Calculated properties

When the gas-phase dissociative electron attachment e⁻ + Mo(MeCp) → Mo⁻ + MeCp is calculated with CCSD(T)//ωB97X-D3(BJ) (remark: not checked against measurements), the thermochemical threshold at 0 K is 1.57 eV.
We ran RPBE on r2SCAN geometries on Cu migration by the vacancy mechanism in Mo in Im-3m (on Mo's site, paired with a vacancy of Mo) (remark: not checked against measurements) and found that its 3D migration barrier is 1.21 eV, its E_saddle,max (solute hops) − E_min (solute–vacancy pair) is 0.45 eV and its solute–vacancy binding energy (positive = attractive) is 0.22 eV.
When the reaction N-HfCl3* + N2H4 → N-HfCl2(NHNH2)* + HCl (co-reactant's ligand exchange; following N-H* + HfCl4 → N-HfCl3* + HCl; the grafted Hf is bonded to one N and three NH2 of the surface) on β-Si3N4(0001) bearing 6.0 NH2 groups and 6.0 NH groups per nm² (surface cell area 1.50 nm²) is calculated with transition-state theory on ωB97M-V//r2SCAN+rVV10 (remark: r2SCAN+rVV10 missed its lab check on barriers; a higher saddle may lie on the way; the products lie above the transition state), the log k (base 10, s⁻¹) relative to an intermediate as the starting state, T = 300 °C is 1.1 and the log k (base 10, s⁻¹) relative to an intermediate as the starting state, T = 400 °C is 2.8.
When the exit-channel complex of the gas-phase SnCl2 + SiH4 → Sn(SiH3)Cl + HCl silylation (2S+1 = 1) is calculated with ωB97X-D3(BJ), the interatomic distance R(Sn-Cl) for the bond cleaved during the reaction is 3.04 angstrom, the bond order (Mayer) of the Sn–Cl bond broken on going from reactants to products is 0.23, the interatomic distance R(H-Si) for the bond cleaved during the reaction is 3.67 angstrom, the bond order (Mayer) of the H–Si bond broken on going from reactants to products is 0.00, the r(Sn–Si) for the bond made in the reaction is 2.62 angstrom and the Mayer bond order for the tin–silicon bond established in the course of the reaction is 0.94.
When bis(cyclopentadienyl)ruthenium adsorbed on a full inhibitor layer of aniline (bound by aniline → C6H6N* + ½ H2; 5.4 per nm²), less one molecule per cell, on bare Cu(111) (1.48 nm² cell, gas at 10 Pa) is calculated with transition-state theory on r2SCAN+rVV10 (remark: not checked against measurements; with estimated vibrations), the log10(equilibrium coverage) of the molecularly adsorbed species at 250 °C, as a fraction of sites and with reactions neglected is -7.4.
We ran ωB97M-V//ωB97X-D3(BJ) on gaseous SiH3OO⁻ (rearranged, anion of: silylperoxyl radical) and found that its multiplicity of the electronic ground state is 1.
We ran r2SCAN+rVV10 on the initially bare amorphous Al2O3 surface at an adsorbed HCl coverage of 5.4 nm⁻² (surface unit cell of 1.11 nm²) (remark: a rebuilt layer, which a real surface needn't reach; one patch of a glass that a learned potential made) and found that its N_broken (back bonds, per cell) is 5.
We ran r2SCAN on r2SCAN+rVV10 geometries on the reaction Si-CH3 + HCl → Si-Cl + CH4 of one molecule with one Si-CH3 bond in OSG (SiCOH) with two methyl groups per three Si atoms (modeled as Si27C18O45H54) (scission of one 1.85 Å bond chosen for its low-energy product, with 3 O and 1 C around the attacked silicon and 3 H and 1 Si around the leaving carbon, whose other bonds lie 111°, 111° and 111° from it) (remark: barely checked against measurements; the glass is a bond-switching model; probably about 0.2 eV too low, to judge by coupled cluster on molecules) and found that its E(TS) − E(free molecule) − E(empty glass) is 1.95 eV and its barrier height from the molecule's lowest-energy configuration adjacent to the bond is 2.01 eV.
When tetragonal (P42/nmc) HfO2 with Si on 12.5% of the cation sites, with the dopants filling adjacent cation planes in turn, normal to the polar phase's a axis (stress-free, Hf28Si4O64 cell) is calculated with r2SCAN meta-GGA (remark: the same calculation in r2SCAN+rVV10 missed its lab check; the tetragonal cell is distorted, and is tetragonal only on average), the energy difference from the polar Pca2_1 phase, E − E(Pca2_1) is -34.0 meV per formula unit.
We ran HSE06 hybrid DFT on an O vacancy (charge +1; the missing O was bonded to 2 In, 1 Ga and 1 Zn; nearest metals Zn at 1.7 Å, Ga at 1.9 Å, In at 2.3 Å, In at 2.7 Å and Zn at 3.8 Å) in amorphous InGaZnO4 with a low mass density of 5.53 g cm⁻³ (remark: not checked against measurements; a learned potential made the glass) and found that its E(q) − [E(q+1) + E(q−1)]/2 (positive means charge state q is never stable) is 1.10 eV.
When the reaction SiH3N(C(CH3)(NCH3))(CH3)* → SiH2N(C(CH3)(NCH3))(CH3)* + H* on Rh(111) is calculated with rev-vdW-DF2 (remark: this method missed its lab check; it probably has a faster way to split; only an estimate, as no saddle converged; a reactant or product has no intact minimum), the apparent activation energy relative to the gas-phase reactant is -0.53 eV.
When Fe_C in 3C-carborundum (charge state +1, 1 unpaired electron, off-center Fe, resembling a vacancy-interstitial pair) is calculated with PBEsol (partly with r2SCAN force constants) + T-matrix (remark: not checked against measurements; the defect's scattering is probably a little low; a weak resonance can come from the cell's size; leaves out scattering by the defect's spin or reorientation; from a small supercell, whose images affect the defect strongly; rough, as it relaxed to another structure than r2SCAN's; that move may be an artifact of one k-point; sensitive to a small gap between the defect's levels), the resonance frequency for phonon scattering is 3.8 THz.
When the initial uptake of (1-ethyl-1,4-cyclohexadiene)(ethylbenzene)ruthenium after the inhibitor acetylacetone (enol) (100 Pa; a layer with a one-molecule gap in each cell wherever it stays) on clean TiN(100) vs. a-SiO2 with 4.1 OH/nm² (precursor gas at 10 Pa) is calculated with transition-state theory on rev-vdW-DF2//r2SCAN+rVV10 (no better than guessing on published processes) (remark: this method missed its lab check on sticking probabilities; first steps on ideal surfaces, not a film's selectivity; one patch of a glass that a learned potential made; the limits are for a further step that takes 1 s or no time; the reference surface relaxed to a lower form; the slab has a lower form; this approach missed its lab check on selectivity; uptake on SiO2 is rough; uptake on TiN(100) is rough), the lower limit of log10 of the uptake rate on TiN(100) over that on SiO2 at 150 °C is -27.7, the lower limit of log10 of the uptake rate on TiN(100) over that on SiO2 at 250 °C is -22.4, the lower limit of log10 of the uptake rate on TiN(100) over that on SiO2 at 350 °C is -18.7, the log10 of the TiN(100)/SiO2 uptake rate ratio, upper limit, at 150 °C is -21.6, the log10 of the TiN(100)/SiO2 uptake rate ratio, upper limit, at 250 °C is -14.6 and the log10 of the TiN(100)/SiO2 uptake rate ratio, upper limit, at 350 °C is -11.5.
We ran BEEF-vdW on rescaled rev-vdW-DF2 geometries on substitutional Ti at a top-layer Ni site of the Ni-terminated δ-Ni2Si(100) surface (crystal axes b, a, c in order of increasing length) (remark: the same calculation in rev-vdW-DF2 missed its lab check on pure metals; the clean slab may be magnetic) and found that its Ti_Ni defect formation energy (μ_Ti from solid Ti, μ_Ni from ferromagnetic bulk Ni) is 0.11 eV.
When the reaction BuCHCH2 → C6H11* + H* (by C-H scission, with the H going to the surface's N; BuCHCH2 = 1-hexene) on bare TiN(100) (1.16 nm² cell, gas at 10 Pa) is calculated with transition-state theory on rev-vdW-DF2//r2SCAN+rVV10 (remark: this method missed its lab check on sticking probabilities; crowded by its periodic images; with estimated vibrations), the lg(k/s⁻¹) for the reaction starting from the adsorbed state, 250 °C is 3.4.
When an O atom (bonded to 3 In and 1 Ga at 1.99 to 2.28 Å) in amorphous In-Ga-Zn-O (In:Ga:Zn = 3:1:1) (quenched sample no. 2, free of defects) is calculated with r2SCAN meta-GGA (remark: such values missed their lab check; a learned potential made the glass), the oxygen-17 quadrupolar coupling C_Q is 2.02 MHz and the η (EFG) is 0.84.
We ran transition-state theory with Eckart tunneling on PBE0-D3(BJ)//ωB97X-D3(BJ) on the gas-phase reaction MoO2F2 + HI → MoO2FI + HF (remark: the same calculation in ωB97M-V missed its lab check on rates) and found that its log10 of the high-pressure-limit rate constant (cm³ molecule⁻¹ s⁻¹) at 100 °C is -19.4, its log10 of the high-pressure-limit rate constant (cm³ molecule⁻¹ s⁻¹) at 200 °C is -18.1, its log10 of the high-pressure-limit rate constant (cm³ molecule⁻¹ s⁻¹) at 300 °C is -17.2 and its log10 of the high-pressure-limit rate constant (cm³ molecule⁻¹ s⁻¹) at 400 °C is -16.6.
When the reaction Mo(CO)6 → Mo(CO)5* + CO at a full inhibitor layer of butyltrihydroxysilane (bound by Si(nBu)(OH)3 + H* → SiC4H11O2* + H2O; 2.8 per nm²), less one molecule per cell, on amorphous SiO2 film surface with an areal OH density of 4.1/nm² (1.45 nm² surface unit cell) is calculated with r2SCAN+rVV10 (remark: not checked against measurements; an unconfirmed saddle; one patch of a glass that a learned potential made; the slab has a lower form), the apparent activation energy relative to the separated reactants is 0.56 eV, the energy barrier with respect to the adsorbed state is 1.35 eV and the ΔE_TS, inhibited minus uninhibited surface, each at its best site is 0.19 eV.
When the (11-20) 180° domain wall in wurtzite Al0.333Sc0.333Ga0.333N ((11-20) armchair IDB, one 240-site random-alloy cell) is calculated with r2SCAN+rVV10, the ⟨d(Al)⟩ in the domain interior is 1.910 angstrom, the ⟨d(Sc)⟩ in the domain interior is 2.071 angstrom, the ⟨d(Ga)⟩ in the domain interior is 1.967 angstrom, the average length of the bonds formed by Al at the domain boundary is 1.906 angstrom, the average length of the bonds formed by Sc at the domain boundary is 2.077 angstrom and the average length of the bonds formed by Ga at the domain boundary is 1.963 angstrom.
When F_O-F_i in c-diindium trioxide (charge-state-specific ground-state geometry) is calculated with HSE06 hybrid DFT (remark: the supercell may bias an open shell's anisotropy; not checked against measurements), the change in charged-state formation energy at E_F = VBM, q = +1, hydrostatic ΔV/V = -1.5% is 150 meV, the change in charged-state formation energy at E_F = VBM, q = +1, hydrostatic ΔV/V = +1.5% is -146 meV, the change in defect formation energy at +2% biaxial strain in the (001) plane, most favorable orientation, charge state +1, Fermi level at the VBM is -218 meV, the strain-induced shift in formation energy for the lowest-energy defect orientation, uniaxial stress along [110], -1% strain, q = +1, E_F = E_VBM is 6 meV and the strain-induced shift in formation energy for the lowest-energy defect orientation, uniaxial stress along [110], +1% strain, q = +1, E_F = E_VBM is -81 meV.
We ran rev-vdW-DF2//r2SCAN+rVV10 on the etch step CCl4(g) → CCl3 (on 2 Ru) + Cl (on 3 Ru), where the CCl3 is held only through its Cl, with no bond from its C to the surface (CCl4 breaking its C-Cl bond) on bare Ru(0001) (1.01 nm² cell) (remark: not checked against measurements) and found that its adsorption energy before reaction (negative if bound) is -1.33 eV.
When gaseous MoCl2(PMe3) (name: dichloro(trimethylphosphine)molybdenum) is calculated with B2GP-PLYP-D3(BJ)//ωB97X-D3(BJ) (remark: not checked against measurements; a ground state's spin is unsure), the AEA is 0.81 eV and the vertical electron detachment energy of the anion is 1.53 eV.
We ran r2SCAN with semicore states on an O atom (bonded to 1 In and 3 Zn at 1.97 to 2.22 Å) in amorphous In-Zn-O with In:Zn = 1:3 (quenched sample no. 4, free of defects) (remark: such values missed their lab check; a learned potential made the glass) and found that its oxygen-17 quadrupolar coupling C_Q is -2.38 MHz.
We ran r2SCAN+rVV10 on tetragonal BaTiO3 with La replacing Ba at the 180° domain wall on (100) (coherently strained on SrTiO3, defect in the +1 charge state at (0, 0, 0) of the non-polar reference cell, areal defect density on the wall 1/65 Å⁻², flat-wall migration) (remark: not checked against measurements; the defect partly reverses its neighbours; uncorrected for its images' field, which can attract the wall) and found that its activation energy of the single wall step that crosses the defect, taken in the easier direction is 0.203 eV, its energy barrier for the DW to step through the point defect, hard direction of motion is 0.289 eV, its E_a for domain-wall motion past the defect (overall, easy direction) is 0.297 eV and its maximum cumulative energy rise as the domain wall passes the defect, harder direction is 0.297 eV.
We ran LAK on Y2Ni2Ga in Immm (crystal structure from r²SCAN, cell edges a, b, c in order of increasing length) and found that its G/A (ballistic) across (001) is 0.499 ×10¹⁵ S/m², its G/A (ballistic) across (100) is 0.594 ×10¹⁵ S/m², its G/A (ballistic) across (010) is 0.322 ×10¹⁵ S/m², its G/A (ballistic) across (110) is 0.535 ×10¹⁵ S/m², its G/A (ballistic) across (101) is 0.613 ×10¹⁵ S/m² and its G/A (ballistic) across (011) is 0.382 ×10¹⁵ S/m².
When the reaction HfCl4 → HfCl3* + Cl* (dissociative adsorption) on bare hexagonal La2O3(0001) (1.20 nm² cell) is calculated with transition-state theory on r2SCAN+rVV10 (remark: this method missed its lab check on barriers; a lower path may exist; the saddle may be that of another motion), the log10 of the rate coefficient in s⁻¹ for crossing the barrier out of the adsorbed state at 100 °C is 2.8, the log10 of the rate coefficient in s⁻¹ for crossing the barrier out of the adsorbed state at 200 °C is 4.8, the log10 of the rate coefficient in s⁻¹ for crossing the barrier out of the adsorbed state at 300 °C is 6.1 and the log10 of the rate coefficient in s⁻¹ for crossing the barrier out of the adsorbed state at 400 °C is 7.1.
We ran DFT (PBEsol) on randomly placed interstitial C atoms in copper dialuminide (CuAl2) in I4/mcm (11.9 for every 100 atomic sites of the perfect crystal) and found that its typical spacing from one carbon atom to the closest other carbon atom is 3.37 angstrom, its typical nearest-neighbor distance from C to Cu is 2.80 angstrom, its typical nearest-neighbor distance from C to Al is 1.97 angstrom, its typical spacing from one copper atom to the closest other copper atom is 2.44 angstrom, its typical nearest-neighbor distance from Cu to Al is 2.47 angstrom and its typical spacing from one aluminum atom to the closest other aluminum atom is 2.73 angstrom.
When gaseous Rh(Me-amd)(C2H4) (name: (N,N'-dimethylacetamidinato)(ethylene)rhodium) is calculated with ωB97M-V//ωB97X-D3(BJ), the cation energy change on optimisation from the neutral molecule's geometry is -0.36 eV.
When a layer of atomic O on the Al/Rh-terminated RhAl(110) surface (5.3 O atoms per nm²) is calculated with rev-vdW-DF2 (remark: this method missed its lab check on pure metals), the mean adsorption energy per O atom (O taken from gaseous H2O minus H2, negative if exothermic) is -0.75 eV.
When iron interstitial embedded in the layer of an unsupported 2H-MoTe2 monolayer is calculated with rev-vdW-DF2 (remark: such values missed their lab check), the transition level ε(0/−1) measured from the VBM is 1.24 eV, the transition level ε(0/−1) measured down from the CBM is -0.14 eV, the defect level ε(0/-1) with respect to the vacuum level is -3.84 eV, the transition level ε(−1/−2) measured from the VBM is 2.06 eV, the transition level ε(−1/−2) measured down from the CBM is -0.95 eV and the defect level ε(-1/-2) with respect to the vacuum level is -3.02 eV.
We ran ωB97M-V//r2SCAN+rVV10 on an inhibitor layer of butanethiol (bound by BuSH + Cl* → C4H9S* + HCl) on Cl-passivated Si(100)-2×1 with each dimer atom bonded to one Cl (1.18 nm² surface unit cell) (remark: r2SCAN+rVV10 missed its lab check on layers' densities and losses; this layer may not form) and found that its reaction energy per added molecule from 5.1 to 5.9 per nm² is 0.32 eV.
We ran HSE06 on r2SCAN geometries on Nb-substituted β-Ga2O3 (C2/m, Nb on Ga sites, Nb/(Nb+Ga) = 8.33 at.%, 3.2×10²¹ cm⁻³) (periodic supercell, dopant charge state q = 0, site next to 6 O, undoped r2SCAN cell parameters, site point group m, SOC not included) (remark: not checked against measurements) and found that its mean energy of the majority-spin Nb d level in the conduction band (above the valence band edge) is 6.38 eV, its bottom of the majority-spin Nb d level in the conduction band (above the valence band edge) is 6.33 eV, its top of the majority-spin Nb d level in the conduction band (above the valence band edge) is 6.46 eV, its filling of the majority-spin Nb d level in the conduction band is 0.0 % and its share on Nb of the majority-spin Nb d level in the conduction band is 76 %.